First-principles data

Formula, Symmetry, System, Method, Remark, Result
In1 La1 Mg2 Si1, #107, -, r2SCAN, -, resistivity at 300 K 65 μΩ cm
Co2 Mo1, #71, -, PBEsol, -, volume 12 Å³ per atom
Fe2 Ta1 Zr1, #123, -, LDA (VWN), doubtful, spin polarisation near the Fermi level 58.73 %
Al1 Be1 Sc1 Se4, #82, -, PET-OMAD-S (machine-learned potential), -, lowest optical phonon at the zone centre (negative if imaginary) 70.49 cm⁻¹
Mg3Pt2Ag, P4/mmm, -, r2SCAN+rVV10, -, theoretical band gap 0.0 eV
Ag1 Al1 Zr1, #187, +1.5% axial strain in the [0001] direction, r2SCAN, -, mean transverse strain -0.430 %
MgLaZn2Cd, I-4m2, on the lattice of MgLaZn2In, HSE06, -, theoretical band gap 0.0 eV
LaSc3O6, R-3, -, r2SCAN, doubtful, lattice thermal conductivity along the c axis at 300 K 3.352 W/(m K)